With optB88-vdW//r2SCAN+rVV10, we obtain for the reaction O-H* + MoCl5 → O-MoCl4* + HCl at a full inhibitor layer of (dimethylamino)trimethylsilane (bound by SiMe3(NMe2) + H* → SiC3H9* + C2H7N; 2.8 per nm²) on amorphous SiO2 surface with an OH density of 4.1 nm⁻² (1.45 nm² cell) (remark: not checked against measurements; one patch of a glass that a learned potential made; the separated products may be too high; the slab has a lower form) a ΔE_rxn (separated reactants → separated products) of 0.49 eV.
Calculations on the etch step *RuO + *F → RuOF(g) (the Ru is an adatom, and takes F from the terrace) on Ru(0001) with 1.0 F per nm² on its terrace (1.01 nm² cell) with RPBE//r2SCAN+rVV10 (remark: not checked against measurements; its electronic state is in doubt; the open-shell product is less sure) yield a reaction energy to the separated products of 3.29 eV.